Task: estimate the GGA-PBEsol result for Ni4In (P-6m2).
Answer: enthalpy of formation 0.28 eV per atom

Task: estimate the GGA-PBE result for W$_3$ZrHf$_4$C$_8$ (Cm) (remark: doubtful: it includes the strain energy of another functional's geometry).
Answer: enthalpy of formation -0.59 eV per atom